intermediate in the gas-phase ligand-exchange reaction CuCl + Ga(CH$_3$)$_3$ → Cu(CH$_3$) + Ga(CH$_3$)$_2$Cl, singlet, with both the old and the new bonds | ωB97X-D3(BJ) | entropy at 298 K and 1 bar relative to the separated reactants: -145.9 J/(mol K) | Cu-Ga distance (additional bond between the two reactants): 2.35 Å | Cu-Ga Mayer bond order (additional bond between the two reactants): 0.28 | total Hirshfeld charge on the first reactant's atoms: 0.08 e
the reactant complex of the gas-phase oxidative addition Ru(CO)4 + HBr → RuHBr(CO)4, singlet | ωB97X-D3(BJ) | entropy at 298 K and 1 bar relative to the separated reactants: -131.4 J/(mol K) | total Hirshfeld charge on the first reactant's atoms: -0.16 e
pre-reaction complex of the gas-phase oxidative addition RhCl(CO) + PH$_3$ → RhH(PH$_2$)Cl(CO), triplet | ωB97X-D3(BJ) | entropy at 298 K and 1 bar relative to the separated reactants: -120.6 J/(mol K) | total Hirshfeld charge on the first reactant's atoms: -0.19 e | net spin population on the first reactant's atoms: 1.86
reactant complex of the gas-phase oxidative addition Ir(C2H4)(acac) + CH3OH → IrH(C2H4)(CH3O)(acac), singlet; acac: acetylacetonate | ωB97X-D3(BJ) | entropy at 298 K and 1 bar relative to the separated reactants: -167.5 J/(mol K) | total Hirshfeld charge on the first reactant's atoms: -0.24 e